Computed values

cubic TiSrF$_{6}$ (Fm$\bar{3}$m), element: K
functional: r2SCAN+U
mean potential for potassium intercalation: 2.23 V